{"compound": "N occupying the oxygen site in a-Ga2O3", "system": "at an O site with original Ga–O bond lengths of 1.86, 1.90 and 1.92 Å", "method": "HSE06 (relaxed in HSE06)", "remark": "a learned potential made the glass; not checked against measurements, and a related check on crystals missed; the RPA puts such levels lower in energy; one site in one model", "(-/+) charge transition level below the CBM [eV]": 1.45}
{"compound": "interstitial O2 in a-InGaZnO with In:Ga:Zn = 3:1:1", "system": "void-adjacent site where it sits as triplet O2 in charge state 0, neither O bonded to a metal", "method": "DD-PBE0", "remark": "a learned potential made the glass; not checked against measurements, and a related check on crystals missed; one site in one model", "(2-/0) charge transition level below the CBM [eV]": 0.34, "(-/0) charge transition level below the CBM [eV]": 0.37, "(2-/-) charge transition level below the CBM [eV]": 0.31}
{"compound": "N occupying the oxygen site in underdense a-InGaZnO4 (ρ = 4.75 g cm⁻³)", "system": "O site with Ga–O = 1.83 Å and In–O = 2.10, 2.21 Å before defect formation", "method": "DD-PBE0", "remark": "a learned potential made the glass; not checked against measurements, and a related check on crystals missed; a single hole may be bound too weakly; one site in one model", "donor ionization energy (0/+) [eV]": 2.51, "(-/0) charge transition level below the CBM [eV]": 1.09, "(0/+) charge transition level above the VBM [eV]": 1.61, "acceptor ionization energy (-/0) [eV]": 3.03}
{"compound": "O at an interstitial site in amorphous In-Zn oxide (In:Zn = 1:1 at. ratio)", "system": "at a site where it rests at charge 0 as a peroxide ion, with O bonded to Zn at 1.97 Å, In at 2.33 Å, In at 2.40 Å, and O bonded to In at 2.17 Å, Zn at 2.35 Å, In at 2.38 Å", "method": "HISS", "remark": "a learned potential made the glass; not checked against measurements, and a related check on crystals missed; a single hole may be bound too weakly; one site in one model", "(-/0) charge transition level below the CBM [eV]": 0.30, "(2-/-) charge transition level below the CBM [eV]": 1.35, "acceptor ionization energy (-/0) [eV]": 2.55, "(2-/-) charge transition level above the VBM [eV]": 1.49}